Computed values

When the Ga2NP(010) surface (#8) (3.5 Å film) is calculated with r2SCAN+rVV10, the ionization energy is 5.91 eV.